DFT results

interstitial O in amorphous In-Ga oxide (In:Ga = 2:1), at a site where it rests at charge 0 as a peroxide ion, with O bonded to Ga at 2.14 Å, In at 2.24 Å, In at 2.44 Å, and O bonded to Ga at 2.05 Å, In at 2.23 Å, In at 2.40 Å, In at 2.63 Å; DFT-HSE06 (remark: a learned potential made the glass; not checked against measurements, and a related check on crystals missed; one site in one model); E(0/-2) - E_VBM 1.31 eV
Hf_Mo in free-standing monolayer 2H-MoTe₂; dielectric-dependent range-separated hybrid r2SCAN (remark: such values missed their lab check); E(+1/0) - E_VBM 0.22 eV; E_CBM - E(+1/0) 1.68 eV; ε(+1/0) − E_vac -5.18 eV; E(0/-1) - E_VBM 0.81 eV; E_CBM - E(0/-1) 1.09 eV; ε(0/-1) − E_vac -4.58 eV
ordered Hf₀.₅Zr₀.₅O₂ (No. 65), arsenic interstitial defect; r2SCAN with HSE06 band edges (remark: a lower state may be missing; the carriers may be the host's own; a charge may not be stable; the host's gap may be too narrow; the carriers probably lie mostly on the host's atoms); E(-4/-5) - E_VBM 4.91 eV; E_CBM - E(-4/-5) 0.38 eV
ZnInGaO4 (R3m), Re on Zn's site; DD-RSH-CAM (remark: spin-orbit coupling matters here, and is left out; less sure for a partly filled d or f shell; an unsure finite-size correction; the carriers may be the host's own; a charge may not be stable; the host's gap may be too wide); E(+5/+4) - E_VBM 0.85 eV; E_CBM - E(+5/+4) 3.61 eV
4H-SiC, phosphorus interstitial defect; G0W0 from r2SCAN + r2SCAN relaxation energies (remark: a lower state may be missing; the host's gap may be too narrow; not converged with the cell's size; not checked against measurements); E(+1/-1) - E_VBM 2.38 eV
CuAu-I Ga₀.₅Al₀.₅As, chromium interstitial defect, ordered phase of the alloy; r2SCAN with HSE06 band edges (remark: a lower state may be missing; less sure for a partly filled d or f shell); E(+1/0) - E_VBM 1.81 eV; E_CBM - E(+1/0) 0.03 eV
fluorite CaF₂, nitrogen incorporated on the fluorine sublattice; DD-RSH-CAM (remark: the host's gap may be too wide); E(-1/-2) - E_VBM 10.52 eV; E_CBM - E(-1/-2) 2.82 eV
rhombohedral BaTiO₃, carbon incorporated on the oxygen sublattice; DFT-HSE06 (remark: a charge may not be stable; the host's gap is unsure); E(+4/+1) - E_VBM 2.83 eV; E_CBM - E(+4/+1) 1.46 eV
C-type Dy₂O₃, carbon interstitial defect; G0W0 from r2SCAN + r2SCAN relaxation energies (remark: a lower state may be missing; the host's gap may be too narrow; not converged with the cell's size; not checked against measurements; 4f levels left out); E(+2/+1) - E_VBM 3.27 eV; E(-1/-2) - E_VBM 4.78 eV
As₂Se₃ (No. 12), copper interstitial defect; r2SCAN+rVV10 with HSE06 band edges (remark: a lower state may be missing; less sure for a partly filled d or f shell; this method missed its lab check); E(+1/-1) - E_VBM 0.78 eV; E_CBM - E(+1/-1) 0.28 eV
diamond-cubic Ge (No. 227), magnesium on a lattice site, ground-state structure at each charge state q; DD-r2SCAN; E(-1/-2) - E_VBM 0.17 eV; pressure coefficient of the (-1/-2) transition level relative to the valence band maximum 7 meV/GPa; pressure coefficient of E_C − ε(-1/-2) 42 meV/GPa; vs expt.: Ge (Fd-3m): defect level above the valence band = 35.85 meV (for Mg, neutral double acceptor, optical absorption and/or photoconductivity)
zinc-blende Ge₀.₅Si₀.₅, lithium incorporated on the germanium sublattice; G0W0 from r2SCAN + r2SCAN relaxation energies (remark: not converged with the cell's size; a charge may not be stable; not checked against measurements); E(-1/-2) - E_VBM 0.98 eV
baddeleyite (ZrO₂), germanium incorporated on the zirconium sublattice complexed with an oxygen monovacancy, ground-state structure at each charge state q; DFT-HSE06 (remark: not checked against measurements); E(0/-1) - E_VBM 4.18 eV; pressure coefficient of the (0/-1) transition level relative to the valence band maximum 3 meV/GPa; pressure coefficient of E_C − ε(0/-1) -6 meV/GPa
substitutional N on the O site in amorphous In-Ga-O (In:Ga = 3:1), O site with Ga–O = 1.97 Å and In–O = 2.12, 2.19, 2.32 Å before defect formation; DFT-HSE06 (remark: a learned potential made the glass; not checked against measurements, and a related check on crystals missed; one site in one model); E(+1/-1) - E_VBM 2.05 eV
cubic Y₂O₃, gold interstitial defect; DD-RSH-CAM (remark: a lower state may be missing; spin-orbit coupling matters here, and is left out; the carriers may be the host's own; less sure for a partly filled d or f shell; a charge may not be stable; the host's gap may be too wide; this method missed its lab check); E(+4/+3) - E_VBM 1.07 eV; E_CBM - E(+4/+3) 6.01 eV
α-quartz SiO₂, hafnium incorporated on the silicon sublattice complexed with an oxygen monovacancy, total magnetic moment 0 μB for q = +2 and 1 μB for q = +1, metastable configuration at q = +2; DFT-r2SCAN (remark: one charge is never the lowest (negative U); this method missed its lab check); E(+2/+1) - E_VBM 2.26 eV; E_CBM - E(+2/+1) 4.34 eV